Simulation summary

1. the aqueous conversion of [Co(C10H13N2O8)(H2O)]⁻ (distorted octahedral, quartet, ligand bound by 2 amine N and 3 carboxyl O, protonated at carboxyl O) to [Co(C10H13N2O8)]⁻ (octahedral, quartet, ligand bound by 2 amine N and 4 carboxyl O, protonated at carboxyl O), balanced by liquid water; ligand, in any protonation state: ethylenediaminetetraacetate: ωB97M-V/SMD//B3LYP-D4 with no outer waters (remark: not checked against measurements) standard Gibbs energy change (ΔG°, 25 °C) -8.4 kJ mol⁻¹
2. aqueous conversion of [Sn(H3SiO4)2(H2O)2] (seesaw, singlet, ligand bound by 2 O, protonated at O ×6) to [Sn(H3SiO4)2(H2O)] (trigonal pyramidal, singlet, ligand bound by 2 O, protonated at O ×6), balanced by liquid water; ligand, in any protonation state: silicate: LC-ωPBE-D3(BJ)/SMD//B3LYP-D4 with no outer waters (remark: not checked against measurements) standard Gibbs energy change (ΔG°, 25 °C) -5.9 kJ mol⁻¹
3. aqueous conversion of [Ni(C3H4N2)3(H2O)3]²⁺ (octahedral, triplet, ligand bound by 3 ring N, protonated at ring N ×3) to [Ni(C3H4N2)3(H2O)]²⁺ (square planar, singlet, ligand bound by 3 ring N, protonated at ring N ×3), balanced by liquid water; ligand, in any protonation state: imidazole: LC-ωPBE-D3(BJ)/SMD//B3LYP-D4 with no outer waters (remark: not checked against measurements) standard Gibbs energy change (ΔG°, 25 °C) 32.6 kJ mol⁻¹
4. the aqueous conversion of [Ce(C2H4NO2)3(H2O)3] (tricapped trigonal prismatic, doublet, ligand bound by 3 amine N and 3 carboxyl O) to [Ce(C2H4NO2)3(H2O)2] (dodecahedral, doublet, ligand bound by 3 amine N and 3 carboxyl O), balanced by liquid water; ligand, in any protonation state: glycinate: LC-ωPBE-D3(BJ)/SMD//B3LYP-D4 with no outer waters (remark: not checked against measurements) standard Gibbs energy change (ΔG°, 25 °C) -9.1 kJ mol⁻¹
5. aqueous conversion of [Ce(NO3)(H2O)8]³⁺ (tricapped trigonal prismatic, singlet, ligand bound by 1 O) to [Ce(NO3)(H2O)6]³⁺ (dodecahedral, singlet, ligand bound by 2 O), balanced by liquid water; ligand, in any protonation state: nitrate: LC-ωPBE-D3(BJ)/SMD//B3LYP-D4 with no outer waters (remark: not checked against measurements) standard Gibbs energy change (ΔG°, 25 °C) -18.0 kJ mol⁻¹
6. aqueous conversion of [TiCl(OH)3(H2O)2]⁻ (distorted octahedral, doublet) to [TiCl(OH)3(H2O)]⁻ (trigonal bipyramidal, doublet), balanced by liquid water: LC-ωPBE-D3(BJ)/SMD//B3LYP-D4 with no outer waters (remark: not checked against measurements) standard Gibbs energy change (ΔG°, 25 °C) -16.3 kJ mol⁻¹
7. aqueous conversion of [Co(C6H4O7)(H2O)3]⁻ (octahedral, singlet, ligand bound by 1 alcohol O and 2 carboxyl O) to [Co(C6H5O7)(OH)(H2O)2]⁻ (octahedral, quintet, ligand bound by 1 alcohol O and 2 carboxyl O, protonated at carboxyl O), balanced by liquid water; ligand, in any protonation state: citrate: LC-ωPBE-D3(BJ)/SMD//B3LYP-D4 with no outer waters (remark: not checked against measurements) standard Gibbs energy change (ΔG°, 25 °C) 31.2 kJ mol⁻¹
8. the aqueous conversion of [Cu(C5H7O2)2]⁻ (distorted trigonal planar, singlet, ligand bound by 1 C and 2 carbonyl O) to [Cu(C5H7O2)2(H2O)]⁻ (seesaw, singlet, ligand bound by 3 carbonyl O), balanced by liquid water; ligand, in any protonation state: acetylacetonate: PBE0-D3(BJ)/SMD//B3LYP-D4 with no outer waters (remark: not checked against measurements) standard Gibbs energy change (ΔG°, 25 °C) 34.1 kJ mol⁻¹
9. the aqueous conversion of [Fe(C6H6NO6)(H2O)2] (distorted octahedral, sextet, ligand bound by 1 amine N and 3 carboxyl O) to [Fe(C6H6NO6)(H2O)] (trigonal bipyramidal, sextet, ligand bound by 1 amine N and 3 carboxyl O), balanced by liquid water; ligand, in any protonation state: nitrilotriacetate: PBE0-D3(BJ)/SMD//B3LYP-D4 with no outer waters (remark: not checked against measurements) standard Gibbs energy change (ΔG°, 25 °C) 9.8 kJ mol⁻¹
10. aqueous conversion of [La(C2O4)2(H2O)4]⁻ (dodecahedral, singlet, ligand bound by 4 carboxyl O) to [La(C2O4)2(H2O)3]⁻ (pentagonal bipyramidal, singlet, ligand bound by 4 carboxyl O), balanced by liquid water; ligand, in any protonation state: oxalate: PBE0-D3(BJ)/SMD//B3LYP-D4 with no outer waters (remark: not checked against measurements) standard Gibbs energy change (ΔG°, 25 °C) 0.1 kJ mol⁻¹
11. the aqueous conversion of [Ru(H2PO4)(OH)3(H2O)2] (octahedral, triplet, ligand bound by 1 phosphoryl O, protonated at phosphoryl O ×2) to [Ru(H2PO4)(OH)3(H2O)] (trigonal bipyramidal, singlet, ligand bound by 1 phosphoryl O, protonated at phosphoryl O ×2), balanced by liquid water; ligand, in any protonation state: phosphate: r2SCAN-D4/SMD//B3LYP-D4 with no outer waters (remark: not checked against measurements) standard Gibbs energy change (ΔG°, 25 °C) 19.9 kJ mol⁻¹
12. aqueous conversion of [Mg(C5H7O2)(OH)(H2O)3] (octahedral, singlet, ligand bound by 2 carbonyl O) to [Mg(C5H7O2)(OH)(H2O)] (tetrahedral, singlet, ligand bound by 2 carbonyl O), balanced by liquid water; ligand, in any protonation state: acetylacetonate: PBE0-D3(BJ)/SMD//B3LYP-D4 with no outer waters (remark: not checked against measurements) standard Gibbs energy change (ΔG°, 25 °C) 7.4 kJ mol⁻¹
13. the aqueous conversion of [Ru(C10H12N2O8)(OH)]²⁻ (octahedral, doublet, ligand bound by 2 amine N and 3 carboxyl O) to [Ru(C10H12N2O8)(OH)(H2O)]²⁻ (octahedral, doublet, ligand bound by 2 amine N and 2 carboxyl O), balanced by liquid water; ligand, in any protonation state: ethylenediaminetetraacetate: PBE0-D3(BJ)/SMD//B3LYP-D4 with no outer waters (remark: not checked against measurements) standard Gibbs energy change (ΔG°, 25 °C) 17.4 kJ mol⁻¹
14. aqueous conversion of [La(C2H3O2)2(H2O)5]⁺ (distorted capped square antiprismatic, singlet, ligand bound by 4 carboxyl O) to [La(C2H3O2)2(H2O)6]⁺ (capped square antiprismatic, singlet, ligand bound by 3 carboxyl O), balanced by liquid water; ligand, in any protonation state: acetate: PBE0-D3(BJ)/SMD//B3LYP-D4 with no outer waters (remark: not checked against measurements) standard Gibbs energy change (ΔG°, 25 °C) 5.4 kJ mol⁻¹
15. aqueous conversion of [Ce(C2O4)2(OH)(H2O)2]²⁻ (distorted capped trigonal prismatic, doublet, ligand bound by 4 carboxyl O) to [Ce(C2O4)2(OH)(H2O)]²⁻ (trigonal prismatic, doublet, ligand bound by 4 carboxyl O), balanced by liquid water; ligand, in any protonation state: oxalate: ωB97M-V/SMD//B3LYP-D4 with no outer waters (remark: not checked against measurements) standard Gibbs energy change (ΔG°, 25 °C) -8.9 kJ mol⁻¹
16. the aqueous conversion of [Zn(C10H13N2O8)]⁻ (distorted octahedral, singlet, ligand bound by 2 amine N and 4 carboxyl O, protonated at carboxyl O) to [Zn(C10H13N2O8)(H2O)]⁻ (octahedral, singlet, ligand bound by 2 amine N and 3 carboxyl O, protonated at carboxyl O), balanced by liquid water; ligand, in any protonation state: ethylenediaminetetraacetate: LC-ωPBE-D3(BJ)/SMD//B3LYP-D4 with no outer waters (remark: not checked against measurements) standard Gibbs energy change (ΔG°, 25 °C) 20.2 kJ mol⁻¹
17. aqueous conversion of [Fe(C2H4NO2)(OH)(H2O)3] (octahedral, quintet, ligand bound by 1 amine N and 1 carboxyl O) to [Fe(C2H4NO2)(OH)(H2O)] (tetrahedral, quintet, ligand bound by 1 amine N and 1 carboxyl O), balanced by liquid water; ligand, in any protonation state: glycinate: LC-ωPBE-D3(BJ)/SMD//B3LYP-D4 with no outer waters (remark: not checked against measurements) standard Gibbs energy change (ΔG°, 25 °C) -5.7 kJ mol⁻¹
18. the aqueous conversion of [Ga(C6H12NO4)(H2O)2]²⁺ (octahedral, singlet, ligand bound by 2 alcohol OH, 1 amine N and 1 carboxyl O, protonated at coordinated alcohol O ×2) to [Ga(C6H12NO4)(H2O)3]²⁺ (octahedral, singlet, ligand bound by 1 alcohol OH, 1 amine N and 1 carboxyl O, protonated at alcohol O and coordinated alcohol O), balanced by liquid water; ligand, in any protonation state: bicinate: PBE0-D3(BJ)/SMD//B3LYP-D4 with no outer waters (remark: not checked against measurements) standard Gibbs energy change (ΔG°, 25 °C) 6.4 kJ mol⁻¹
19. the aqueous conversion of [Y(H3SiO4)(OH)(H2O)6]⁺ (square antiprismatic, singlet, ligand bound by 1 O, protonated at O ×3) to [Y(H3SiO4)(OH)(H2O)4]⁺ (octahedral, singlet, ligand bound by 1 O, protonated at O ×3), balanced by liquid water; ligand, in any protonation state: silicate: PBE0-D3(BJ)/SMD//B3LYP-D4 with no outer waters (remark: not checked against measurements) standard Gibbs energy change (ΔG°, 25 °C) 4.8 kJ mol⁻¹
20. aqueous conversion of [VO(C2H4NO2)(H2O)3]⁺ (distorted octahedral, doublet, ligand bound by 1 amine N and 1 carboxyl O) to [VO(C2H4NO2)(H2O)2]⁺ (square pyramidal, doublet, ligand bound by 1 amine N and 1 carboxyl O), balanced by liquid water; ligand, in any protonation state: glycinate: PBE0-D3(BJ)/SMD//B3LYP-D4 with no outer waters (remark: not checked against measurements) standard Gibbs energy change (ΔG°, 25 °C) 5.6 kJ mol⁻¹
21. the aqueous conversion of [Mo(C4H4O6)(H2O)3]⁺ (octahedral, quartet, ligand bound by 1 alcohol OH and 2 carboxyl O, protonated at alcohol O and coordinated alcohol O) to [Mo(C4H4O6)(H2O)4]⁺ (octahedral, quartet, ligand bound by 1 alcohol O and 1 carboxyl O, protonated at alcohol O and carboxyl O), balanced by liquid water; ligand, in any protonation state: L-tartrate: PBE0-D3(BJ)/SMD//B3LYP-D4 with no outer waters (remark: not checked against measurements) standard Gibbs energy change (ΔG°, 25 °C) 6.0 kJ mol⁻¹
22. aqueous conversion of [VO(C6H4O2)(OH)2(H2O)]⁻ (distorted octahedral, singlet, ligand bound by 2 phenolic O) to [VO2(C6H5O2)(OH)]⁻ (tetrahedral, singlet, ligand bound by 1 phenolic O, protonated at phenolic O), balanced by liquid water; ligand, in any protonation state: catecholate: ωB97M-V/SMD//B3LYP-D4 with no outer waters (remark: not checked against measurements) standard Gibbs energy change (ΔG°, 25 °C) -20.5 kJ mol⁻¹
23. the aqueous conversion of [Bi(C2HO4)(H2O)6]²⁺ (dodecahedral, singlet, ligand bound by 2 carboxyl O, protonated at carboxyl O) to [Bi(C2HO4)(H2O)5]²⁺ (pentagonal bipyramidal, singlet, ligand bound by 2 carboxyl O, protonated at carboxyl O), balanced by liquid water; ligand, in any protonation state: oxalate: PBE0-D3(BJ)/SMD//B3LYP-D4 with no outer waters (remark: not checked against measurements) standard Gibbs energy change (ΔG°, 25 °C) 5.8 kJ mol⁻¹
24. aqueous conversion of [Fe(C6H5O2)(H2O)4]⁺ (octahedral, quintet, ligand bound by 1 phenolic O and 1 phenolic OH, protonated at coordinated phenolic O) to [Fe(C6H5O2)(H2O)3]⁺ (trigonal bipyramidal, quintet, ligand bound by 1 phenolic O and 1 phenolic OH, protonated at coordinated phenolic O), balanced by liquid water; ligand, in any protonation state: catecholate: r2SCAN-D4/SMD//B3LYP-D4 with no outer waters (remark: not checked against measurements) standard Gibbs energy change (ΔG°, 25 °C) 13.2 kJ mol⁻¹